initially bare MgO(100), then modified (O replaced by 2 Cl: 5.7 per nm²), recoil ejection of MgCl from the surface, kick along the outward normal to the group MgCl as a whole with ligands that it shared with its neighbours, which has 5 Mg-Cl and 1 Cl-Mg bonds to the surface and whose Mg lies 1.42 Å below the highest atom, 1.41 nm² cell at 0 K, one trajectory after a recoil of 7.92 eV by r²SCAN molecular dynamics -> angle of its flight from the normal (as the MgCl2 comes clear) 38 degrees, kinetic energy of its lateral motion (as the MgCl2 comes clear) 0.39 eV, kinetic energy of its rotation and vibration (as the MgCl2 comes clear) 0.71 eV, kinetic energy of the slab (as the MgCl2 comes clear) 1.32 eV, largest displacement in the slab (as the MgCl2 comes clear) 3.20 Å
fluorinated α-Al2O3(0001), with 5.1 terminal F and 5.1 bridging F per nm², recoil ejection of AlF from the surface, kick along the outward normal to the group AlF as a whole with ligands that it shared with its neighbours, which has 5 Al-O and 2 F-Al bonds to the surface and whose Al lies 3.24 Å below the highest atom, 1.37 nm² cell at 0 K, one trajectory after a recoil of 33.07 eV by r²SCAN molecular dynamics -> angle of its flight from the normal (as the AlF2 comes clear) 59 degrees, kinetic energy of its lateral motion (as the AlF2 comes clear) 1.90 eV, kinetic energy of its rotation and vibration (as the AlF2 comes clear) 1.59 eV, kinetic energy of the slab (as the AlF2 comes clear) 6.51 eV, largest displacement in the slab (as the AlF2 comes clear) 4.88 Å
amorphous HfO2 with 6.7 OH per nm², then modified (OH replaced by Br: 6.7 per nm²), recoil ejection of HfBr2 from the surface, kick along the outward normal to the group HfBr2 as a whole, which has 2 Hf-O and 1 Hf-Br bonds to the surface and whose Hf lies 2.07 Å below the highest atom, 1.19 nm² cell at 0 K, one trajectory after a recoil of 11.31 eV by r²SCAN molecular dynamics (remark: may be off, as the trajectory didn't conserve energy well; a learned potential made the glass) -> angle of its flight from the normal (as the HfBr3O comes clear) 14 degrees, kinetic energy of its lateral motion (as the HfBr3O comes clear) 0.13 eV, kinetic energy of its rotation and vibration (as the HfBr3O comes clear) 1.17 eV, kinetic energy of the slab (as the HfBr3O comes clear) 0.72 eV, largest displacement in the slab (as the HfBr3O comes clear) 0.76 Å